Simulation summary

ScAlO3 [P63cm]
functional: r2SCAN+U
formation energy from the elements: -3.66 eV atom⁻¹

Fe2AlSn [P-3m1]
functional: DFT-r2SCAN
formation energy from the elements: -0.11 eV atom⁻¹

ScCr2As2 [P4/nmm]
functional: r2SCAN+rVV10
formation energy from the elements: -0.75 eV atom⁻¹

Co6Ir [C2/c]
functional: DFT-r2SCAN
formation energy from the elements: 0.02 eV atom⁻¹

BaS3 [P4bm]
functional: HSEsol
formation energy from the elements: -1.22 eV atom⁻¹

RuIr2O6 [P42/mnm]
functional: DFT-r2SCAN
formation energy from the elements: -1.04 eV atom⁻¹

NbO2 [P-1]
functional: r2SCANh
formation energy from the elements: -2.72 eV atom⁻¹
observed: NbO2 (I41/a): formation enthalpy -2.803 eV/atom (298 K)

SbTe2IO12 [P-1]
functional: r2SCAN+rVV10
formation energy from the elements: -0.88 eV atom⁻¹

La2Ge2VN5 [C2]
functional: DFT-r2SCAN
formation energy from the elements: -0.93 eV atom⁻¹

(H3O)Fe2O(AsF6)4F [Pmn21]
functional: r2SCAN+U+rVV10
formation energy from the elements: -2.16 eV atom⁻¹

MgMn7O12 [Pa-3]
functional: r2SCAN+U
formation energy from the elements: -2.12 eV atom⁻¹

Sr2Fe2O5 [Pbcm]
functional: r2SCAN+U
formation energy from the elements: -2.42 eV atom⁻¹
observed: Sr2Fe2O5 (Ima2): formation enthalpy -509.6 kcal/mol, or -2.455 eV/atom (298 K)

TaNbO5 [Pmc21]
functional: r2SCAN+rVV10
formation energy from the elements: -3.01 eV atom⁻¹

Sc3Co3Sn2Ge [P-62m]
functional: DFT-r2SCAN
formation energy from the elements: -0.46 eV atom⁻¹

YSn2TaN4 [C2/c]
functional: r2SCAN+rVV10
formation energy from the elements: -0.75 eV atom⁻¹

Cu3NiSi4O12 [P2/m]
functional: r2SCAN+U
formation energy from the elements: -2.19 eV atom⁻¹

Au2HfS3 [R-3m]
functional: r2SCAN+rVV10
formation energy from the elements: -0.64 eV atom⁻¹

YNiB [P63/mmc], no spin
functional: DFT-r2SCAN
formation energy from the elements: -0.40 eV atom⁻¹

ScSiBi4 [P-1]
functional: r2SCAN+rVV10
formation energy from the elements: -0.23 eV atom⁻¹

Ti4Ru3Cu3 [P4/mmm], spin polarization neglected
functional: DFT-r2SCAN
formation energy from the elements: -0.50 eV atom⁻¹

dolerophanite (Cu2O(SO4))
functional: r2SCAN+U
formation energy from the elements: -1.19 eV atom⁻¹
observed: formation enthalpy -223.8 kcal/mol (single crystal, 298 K)

CoBO3 [R-3c]
functional: DFT-r2SCAN
formation energy from the elements: -1.89 eV atom⁻¹

Ti3SiO6 [P4/nmm]
functional: r2SCAN+U
formation energy from the elements: -2.84 eV atom⁻¹

MgZr2SnO6 [P63/mcm]
functional: r2SCAN+rVV10
formation energy from the elements: -2.87 eV atom⁻¹